Q: What does r2SCAN give for ZrSi₇C₈ (space group P3m1)?
A: The hole effective mass (harmonic mean over directions) is 0.874 m_0.

Task: estimate the LAK result for Hf₃PbBa₂O₉ (space group P4/mmm) (external pressure of 5 GPa) (remark: doubtful).
Answer: hole effective mass (harmonic mean over directions) 1.601 m_0